- monoclinic HfO2 in P21/c, Ba on Hf's site next to interstitial F, charge -1, on the O site with 3 Hf at 2.04 to 2.14 Å: DFT (r2SCAN) (remark: such values missed their lab check, which had only other elements) Hf 4f binding energy shift relative to defect-free bulk in the initial-state approximation (single atom 2.4 Å from the defect centre) 0.12 eV, Hf 4f binding energy shift relative to defect-free bulk in the initial-state approximation (single atom 2.7 Å from the defect centre) 0.05 eV